DFT results

According to scalar-relativistic r2SCAN, an isolated pair of neutral K and Zr atoms (lowest electronic state found) has an energy of the next electron configuration found above the lowest (0.25 Å apart) of 0.13 eV, an energy of the next electron configuration found above the lowest (0.3 Å apart) of 0.11 eV, an energy of the next electron configuration found above the lowest (0.35 Å apart) of 0.70 eV, an energy of the next electron configuration found above the lowest (0.4 Å apart) of 0.87 eV, an energy of the next electron configuration found above the lowest (0.45 Å apart) of 0.64 eV and an energy of the next electron configuration found above the lowest (0.5 Å apart) of 0.45 eV.